Task: estimate the r²SCAN result for AcPaSi₂O₈ (I4̄m2).
Answer: conduction-band density-of-states effective mass 24 m_e, Nc at 300 K 2.9e+21 cm⁻³, E_CB2 − E_CB1 0.00 eV, effective mass of holes 1.4 m_e, m*_DOS,h 7.7 m_e and valence band effective density of states Nv at 300 K 5.4e+20 cm⁻³

Task: estimate the r2SCAN+rVV10 result for Ba₂GeAsN (P2₁/m).
Answer: conduction-band density-of-states effective mass 0.70 m_e, Nc at 300 K 1.5e+19 cm⁻³, E_CB2 − E_CB1 0.59 eV, effective mass of holes 0.99 m_e, m*_DOS,h 2.1 m_e and valence band effective density of states Nv at 300 K 7.5e+19 cm⁻³

Q: What does r²SCAN give for Ag3IrF7 (Cm)?
A: The conduction-band density-of-states effective mass is 7.9 m_e, the Nc at 300 K is 5.6e+20 cm⁻³, the separation between the lowest conduction band and the next one of the same spin is 1.38 eV, the energy separation to the opposite-spin conduction band minimum is 0.92 eV, the effective mass of holes is 4.2 m_e and the m*_DOS,h is 4.4 m_e.

Task: estimate the r²SCAN result for RbK(BF₄)₂ (R3̄m).
Answer: conduction-band density-of-states effective mass 0.59 m_e, Nc at 300 K 1.1e+19 cm⁻³, E_CB2 − E_CB1 2.35 eV, effective mass of holes 12 m_e, m*_DOS,h 21 m_e and valence band effective density of states Nv at 300 K 2.3e+21 cm⁻³

Task: estimate the r²SCAN result for Rb₂Dy₄Cu₄S₉ (C2/m).
Answer: conduction-band density-of-states effective mass 1.3 m_e, Nc at 300 K 3.8e+19 cm⁻³, E_CB2 − E_CB1 0.69 eV, effective mass of holes 1.3 m_e, m*_DOS,h 1.5 m_e and valence band effective density of states Nv at 300 K 4.4e+19 cm⁻³

Q: What does r²SCAN give for BiGa₂AlS₆ (C2/c)?
A: The conduction-band density-of-states effective mass is 0.91 m_e, the Nc at 300 K is 2.2e+19 cm⁻³, the E_CB2 − E_CB1 is 0.50 eV, the effective mass of holes is 1.6 m_e, the m*_DOS,h is 4.9 m_e and the valence band effective density of states Nv at 300 K is 2.7e+20 cm⁻³.

Q: What does r²SCAN give for Na₄Be₃O₅ (C2/c)?
A: The conduction-band density-of-states effective mass is 0.50 m_e, the Nc at 300 K is 8.9e+18 cm⁻³, the E_CB2 − E_CB1 is 2.39 eV, the effective mass of holes is 5.9 m_e, the m*_DOS,h is 7.8 m_e and the valence band effective density of states Nv at 300 K is 5.5e+20 cm⁻³.

Task: estimate the r2SCAN+U result for dittmarite-type KMnPO₄·H₂O.
Answer: conduction-band density-of-states effective mass 0.48 m_e, Nc at 300 K 8.3e+18 cm⁻³, separation between the lowest conduction band and the next one of the same spin 1.02 eV, effective mass of holes 14 m_e, m*_DOS,h 15 m_e and valence band effective density of states Nv at 300 K 1.4e+21 cm⁻³

Task: estimate the r²SCAN result for CaIr₂O₆ (P3̄1m).
Answer: conduction-band density-of-states effective mass 5.5 m_e, Nc at 300 K 3.2e+20 cm⁻³, separation between the lowest conduction band and the next one of the same spin 0.00 eV, effective mass of holes 5.0 m_e, m*_DOS,h 12 m_e and valence band effective density of states Nv at 300 K 1.1e+21 cm⁻³

Task: estimate the r2SCAN+U+rVV10 result for K₂MnCl₅ (I4mm).
Answer: conduction-band density-of-states effective mass 4.0 m_e, Nc at 300 K 2e+20 cm⁻³, separation between the lowest conduction band and the next one of the same spin 4.12 eV, energy separation to the opposite-spin conduction band minimum 2.39 eV, effective mass of holes 2.4 m_e and m*_DOS,h 1.9 m_e

Q: What does r2SCAN+rVV10 give for Pb2SnCl6 (P42/mnm)?
A: The conduction-band density-of-states effective mass is 1.1 m_e, the Nc at 300 K is 2.9e+19 cm⁻³, the E_CB2 − E_CB1 is 0.00 eV, the effective mass of holes is 2.0 m_e, the m*_DOS,h is 2.3 m_e and the valence band effective density of states Nv at 300 K is 8.6e+19 cm⁻³.

Q: What does r²SCAN give for LiTiO(PO₄) (P1̄)?
A: The conduction-band density-of-states effective mass is 8.0 m_e, the Nc at 300 K is 5.6e+20 cm⁻³, the E_CB2 − E_CB1 is 0.00 eV, the effective mass of holes is 5.9 m_e, the m*_DOS,h is 9.3 m_e and the valence band effective density of states Nv at 300 K is 7.1e+20 cm⁻³.